- TiZr2Se6 [No. 12]: r2SCAN+D3(BJ) a-axis length 13.83 Å, b lattice parameter 3.712 Å, cell length c 8.863 Å, D_calc 5.345 g/cm³, average nearest-neighbor distance 2.616 Å, conventional unit-cell parameter β 105.9 deg
- GeSiCSn [No. 6]: DFT-r2SCAN a-axis length 6.510 Å, b lattice parameter 3.691 Å, cell length c 9.141 Å, conventional unit-cell parameter β 90.30 deg
- MoP [No. 156], As dopant on a P site (As_P), biaxial ε∥ = -0.8% on (0001), doping level 1/18: DFT-PBE a-axis length 3.215 Å, cell length c 3.224 Å, mean dopant-site bond length (CN = 6) 2.508 Å, change in cell volume per atom 0.401 %
- SnSi2Ge3 [No. 156]: DFT-PBEsol a-axis length 4.055 Å, cell length c 9.968 Å, D_calc 4.595 g/cm³, average nearest-neighbor distance 2.437 Å, minimum interatomic distance excluding H atoms 2.391 Å
- Ti8N5 [No. 115]: DFT-r2SCAN a-axis length 4.188 Å, cell length c 8.594 Å
- VSn3S8 [P-3m1], sheet, 1 layer: PBE+D3(BJ) a-axis length 7.198 Å
- BaLa2ZrO6 [P21/c]: DFT-PBEsol a-axis length 10.09 Å, b lattice parameter 5.530 Å, cell length c 6.013 Å, D_calc 5.961 g/cm³, average nearest-neighbor distance 2.206 Å, conventional unit-cell parameter β 91.00 deg
- ordered AlP0.5As0.5 [No. 160], Ge dopant on an Al site (Ge_Al) (next to 3 As and 1 P), -1% biaxial strain in the (0001) plane (cubic {111}), 1 in 14 substituted: DFT-PBEsol a-axis length 3.902 Å, cell length c 19.46 Å, mean dopant-site bond length (CN = 4) 2.421 Å, change in cell volume per atom 0.203 %
- SnSTe [P3m1], Sb substituting for Te (site 2 of 2), 1 in 8: r2SCAN+D3(BJ) a-axis length 3.890 Å, cell length c 12.65 Å, mean dopant-site bond length (CN = 3) 2.837 Å, change in cell volume per atom 1.118 %
- GeSi2O6 [C2], B substituting for Si, 12.5% B: DFT-PBEsol a-axis length 8.623 Å, b lattice parameter 4.843 Å, cell length c 5.437 Å, mean dopant-site bond length (CN = 4) 1.468 Å, change in cell volume per atom -3.196 %
- chalcopyrite Ga0.5Al0.5P: DFT-PBEsol a-axis length 5.459 Å, cell length c 10.90 Å
- Ge3Si5 [P1], P substituting for Si (site 5 of 5), 1 in 20: DFT-PBEsol a-axis length 3.945 Å, b lattice parameter 6.308 Å, cell length c 7.345 Å, mean dopant-site bond length (CN = 4) 2.337 Å, change in cell volume per atom -0.570 %
- ordered Sn0.25Si0.25Ge0.5 [No. 156]: DFT-PBE a-axis length 4.178 Å, cell length c 20.51 Å
- ordered Zr0.5Ti1.5Te2P, 2D sheet: DFT-PBEsol a-axis length 3.631 Å, b lattice parameter 6.295 Å, thickness between the outermost atoms 6.418 Å
- Li4H3ZnN3 [No. 44], In dopant on a Zn site (In_Zn), 1 in every 4 substituted: DFT-PBE a-axis length 3.738 Å, b lattice parameter 10.69 Å, cell length c 4.812 Å, mean dopant-site bond length (CN = 4) 2.244 Å, change in cell volume per atom 5.788 %
- cubic BaCl2: DFT-r2SCAN a-axis length 7.333 Å [measured: a = 7.311 Å (fluorite)]
- ordered Mg0.5Hg0.5Se0.5Te0.5 [No. 160]: DFT-r2SCAN a-axis length 4.449 Å, cell length c 21.68 Å
- Ga3As2Sb [No. 156], Sn dopant on a Sb site (Sn_Sb) (site 1 of 2), 1 in every 6 substituted: DFT-PBE a-axis length 4.172 Å, cell length c 20.67 Å, mean dopant-site bond length (CN = 4) 2.607 Å, change in cell volume per atom -0.053 %
- lonsdaleite Si: DFT-PBE a-axis length 3.850 Å, cell length c 6.363 Å [measured: a = 3.8, c = 6.28 Å (Si(IV), hexagonal hP4, 293 K, metastable phase)]
- ordered Hf0.25Ti0.75O2 [No. 21]: DFT-PBEsol a-axis length 5.397 Å, b lattice parameter 9.841 Å, cell length c 5.403 Å, D_calc 5.209 g/cm³, average nearest-neighbor distance 1.937 Å, average distance from Ti to its 6 nearest neighbors 1.959 Å
- GaSb [No. 36], Sn dopant on a Sb site (Sn_Sb), 12.5% Sn doping, -1% biaxial strain in the (10-10) plane: DFT-PBEsol a-axis length 4.264 Å, b lattice parameter 7.506 Å, cell length c 7.026 Å, mean dopant-site bond length (CN = 4) 2.594 Å, change in cell volume per atom -0.071 %
- ordered Ta0.5Nb0.5S2 [No. 187], As dopant on a S site (As_S) (next to 3 Ta), 1 in every 16 substituted: PBE+D3(BJ) a-axis length 3.307 Å, cell length c 11.43 Å, mean dopant-site bond length (CN = 3) 2.606 Å, change in cell volume per atom -1.102 %
- ordered Hf0.25Zr0.75C [No. 65], Mo dopant on a Hf site (Mo_Hf), biaxial ε∥ = -2.4% on (110), doping level 1/4: DFT-PBEsol a-axis length 6.423 Å, b lattice parameter 6.622 Å, cell length c 4.542 Å, mean dopant-site bond length (CN = 6) 2.240 Å, change in cell volume per atom -0.778 %
- Ru2Ni [P-3m1]: DFT-PBEsol a-axis length 2.629 Å, cell length c 6.299 Å